Simulation summary

| Compound | Functional | Remark | Migration barrier of the pair of substitutional Mg and a vacancy on Al sites (along [1-10]) [eV] | Migration barrier of the pair of substitutional Mg and a vacancy on Al sites (along [11-1]) [eV] | Migration barrier of the Mg interstitial or interstitialcy (along [11-1]) [eV] |
|---|---|---|---|---|---|
| Mg diffusion along the Σ3(112)[1-10] symmetric tilt GB in fcc Al | DFT (r2SCAN) | this method missed its lab check | 0.44 | 0.77 | 0.98 |